{"formula": "product complex of the gas-phase protolysis Nb((CH3)3CN)(N(CH3)2)3 + (CH3)3CNH2 → Nb((CH3)3CNH)((CH3)3CN)(N(CH3)2)2 + HN(CH3)2", "case": "S = 0", "xc": "ωB97X-D3(BJ)", "entropy at 298 K and 1 bar relative to the separated reactants [J/(mol K)]": -191.7, "total Hirshfeld charge on the first reactant's atoms [e]": 0.12}
{"formula": "product-side complex Pt(acac)I···SiH₂IOC(CH₃)(CHC(CH₃)(O)) formed in the gas-phase ligand exchange of Pt(acac)2 with SiH₂I₂", "case": "singlet; acac: acetylacetonate", "xc": "ωB97X-D3(BJ)", "entropy at 298 K and 1 bar relative to the separated reactants [J/(mol K)]": -186.6, "Pt-I distance (additional bond between the two reactants) [Å]": 2.61, "Pt-I Mayer bond order (additional bond between the two reactants)": 0.61, "Pt-Si distance (additional bond between the two reactants) [Å]": 2.25, "Pt-Si Mayer bond order (additional bond between the two reactants)": 0.90, "Pt-H distance (additional bond between the two reactants) [Å]": 1.65}
{"formula": "reactant complex of the gas-phase protolysis Al(CH3CH(CH3)O)(CH3O)(CH3) + CH3OH → Al(CH3CH(CH3)O)(CH3O)2 + CH4", "case": "S = 0", "xc": "ωB97X-D3(BJ)", "entropy at 298 K and 1 bar relative to the separated reactants [J/(mol K)]": -163.1, "total Hirshfeld charge on the first reactant's atoms [e]": -0.27}
{"formula": "prereaction complex for the ligand exchange WH₃Br₂(g) + BH₃(g) → WH₄Br(g) + BH₂Br(g)", "case": "2S+1 = 2", "xc": "ωB97X-D3(BJ)", "entropy at 298 K and 1 bar relative to the separated reactants [J/(mol K)]": -147.7, "W-B distance (additional bond between the two reactants) [Å]": 2.18, "W-B Mayer bond order (additional bond between the two reactants)": 0.62, "W-H distance (additional bond between the two reactants) [Å]": 2.26, "W-H Mayer bond order (additional bond between the two reactants)": 0.13, "H-B distance (additional bond between the two reactants) [Å]": 1.30}